Calculated properties

| Compound | Space group | System | Method | Result |
|---|---|---|---|---|
| Nb7Ru6B8 | P6/m, #175 | Ga substitutional on B (6-fold site), 1/16 substitution | r²SCAN | length of lattice vector a 9.519 Å; lattice parameter c 3.198 Å; average bond length at the dopant site (6 nearest neighbors) 2.424 Å; relative change in mean atomic volume 2.178 % |
| PtAu20Cu14 | R3, #146 | - | r²SCAN | length of lattice vector a 7.553 Å; lattice parameter c 32.59 Å |
| A-type yttrium sesquioxide | - | As substitutional on O (4-fold site), x_As = 3.7% | r²SCAN | length of lattice vector a 3.739 Å; lattice parameter c 5.872 Å; average bond length at the dopant site (4 nearest neighbors) 2.668 Å; relative change in mean atomic volume 5.061 % |
| Sr3Au4Al2 | C2/m, #12 | - | r²SCAN | length of lattice vector a 11.67 Å; unit-cell parameter b 4.597 Å; lattice parameter c 9.043 Å |
| Na5H4F | R-3m, #166 | - | r²SCAN | length of lattice vector a 3.355 Å; lattice parameter c 41.11 Å |
| Pt2Te3 | R-3c, #167 | - | r²SCAN | length of lattice vector a 6.916 Å; lattice parameter c 18.16 Å |
| Co3CuS8 | R-3 | Se substituting for S (next to 3 Co and 1 S), 1 in 16 | r²SCAN | length of lattice vector a 7.901 Å; lattice parameter c 9.573 Å; average bond length at the dopant site (4 nearest neighbors) 2.365 Å; relative change in mean atomic volume 1.198 % |
| Sc3CoIn2 | P4/mmm, #123 | - | r²SCAN | length of lattice vector a 3.281 Å; lattice parameter c 11.25 Å; volumetric mass density 5.806 g/cc; mean nearest-neighbour distance 2.931 Å; smallest interatomic separation 2.758 Å |
| Ca3CoIn3Sn2 | P-62m, #189 | - | r²SCAN | length of lattice vector a 8.045 Å; lattice parameter c 3.945 Å |
| Au2Zn3 | P-3m1 | Ni substituting for Au, 1 in 18 | r²SCAN | length of lattice vector a 4.306 Å; lattice parameter c 5.277 Å; average bond length at the dopant site (11 nearest neighbors) 2.613 Å; relative change in mean atomic volume -1.165 % |
| ordered CaPb2Te1.5Se1.5 | Pmmm, #47 | - | HSE | length of lattice vector a 4.451 Å; unit-cell parameter b 6.324 Å; lattice parameter c 13.40 Å; volumetric mass density 6.730 g/cc; mean nearest-neighbour distance 3.133 Å; mean Te–neighbor distance (6 nearest neighbors) 3.156 Å |
| 4H-stannic sulfide | - | Re substitutional on Sn, 1/8 substitution | rVV10 | length of lattice vector a 3.749 Å; lattice parameter c 11.44 Å; average bond length at the dopant site (6 nearest neighbors) 2.423 Å; relative change in mean atomic volume -1.950 % |